{"compound": "orthorhombic MgPb2S3", "space_group": "No. 71", "method": "PET-OMat-S (machine-learned potential)", "bulk modulus [GPa]": 55}
{"compound": "orthorhombic Br3K2Na", "space_group": "No. 71", "method": "PBEsol", "bulk modulus [GPa]": 17}
{"compound": "tetragonal AgCuHgI4", "space_group": "No. 82", "method": "HISS", "bulk modulus [GPa]": 13}
{"compound": "Pt3Cu2Ge", "space_group": "Cmmm", "method": "HSE06", "bulk modulus [GPa]": 201}
{"compound": "Y2CSe", "space_group": "P63/mmc", "method": "PET-OMAD-S (machine-learned potential)", "bulk modulus [GPa]": 100}
{"compound": "cubic AlCuMo6", "space_group": "No. 200", "method": "PBEsol", "bulk modulus [GPa]": 248}
{"compound": "tetragonal HfMo2Pt2Ti3", "space_group": "No. 107", "method": "MACE-MPA-0 (machine-learned potential)", "bulk modulus [GPa]": 173}
{"compound": "monoclinic HgSe2Te2Zn3", "space_group": "No. 8", "method": "PBEsol", "bulk modulus [GPa]": 53}